DFT results

| crystal | symmetry | functional | volume-specific absorption cross-section σ_abs/V of a small sphere in H₂O (400–700 nm) [μm²/μm³] | volume-specific absorption cross-section σ_abs/V of a small sphere in H₂O (700–1350 nm) [μm²/μm³] |
|---|---|---|---|---|
| Zr5AlSb3 | P63/mcm | r2SCAN | 16 | 4.6 |
| SrMgAu2Sn | I-4m2 | r2SCAN | 22 | 6.6 |
| PdTl2 | I4/mcm | r2SCAN | 17 | 2.8 |
| V3WCr | C2/m | r2SCAN | 10 | 4.6 |
| Ti4Ru3Zn | Pmmm | r2SCAN | 8.0 | 2.7 |
| HfTiCSe | P-6m2 | r2SCAN | 19 | 6.0 |
| Gd2Ni2Cu | Immm | r2SCAN | 15 | 5.4 |
| Fe2NiAl | P4/mmm | r2SCAN | 17 | 4.4 |
| Ca2PtSi2 | P4/mbm | r2SCAN | 11 | 4.8 |
| TiMnCo2 | P4/mmm | r2SCAN | 7.6 | 3.8 |
| Au2Sb | C2/m | r2SCAN | 13 | 3.3 |
| Pd6Zn2Bi | C2/m | r2SCAN | 19 | 4.3 |
| La2Ag3 | I4/mmm | r2SCAN | 24 | 6.5 |
| ErZn12 | I4/mmm | r2SCAN | 8.0 | 3.8 |
| Y5Au4Ga | P4/mmm | r2SCAN | 25 | 7.1 |
| La8Ir3PdAu4 | R-3m | r2SCAN | 20 | 4.6 |